r²SCAN run on Zr2S (P63/mmc), -0.75% uniaxial strain along [0001] (remark: without LO-TO splitting) finished: highest phonon wavenumber at q = 0 (without LO–TO splitting) = 322 cm⁻¹
MACE-MPA-0 (machine-learned potential) run on Y3PdAl3Ge2 (No. 189) (remark: without LO-TO splitting) finished: highest phonon wavenumber at q = 0 (without LO–TO splitting) = 282 cm⁻¹